Task: estimate the r²SCAN result for AsLaS3 in Pna21.
Answer: elastic tensor component C44 15.7 GPa, elastic tensor component C55 21.5 GPa and elastic tensor component C66 32.4 GPa

Task: estimate the r²SCAN result for ordered W0.8Mo0.2Cr in P4/mmm.
Answer: elastic tensor component C11 527 GPa, elastic tensor component C12 162 GPa, elastic tensor component C13 162 GPa, elastic tensor component C33 525 GPa, elastic tensor component C44 116 GPa and elastic tensor component C66 117 GPa